Calculated properties

Calculations on the (001) surface of V2O(PO4) (space group I41/amd) (ending in half a plane of V over 2 O) with r²SCAN yield an atom-projected moment m of the V atoms closest to the surface of 1.55 Bohr magnetons.
With r2SCAN+U, we obtain for the (011) surface of wilhelmkleinite (ZnFe₂(AsO₄)₂(OH)₂) (O termination above a half-occupied layer of Zn and OH) an atom-projected moment m of the Fe atoms closest to the surface of 3.82 Bohr magnetons.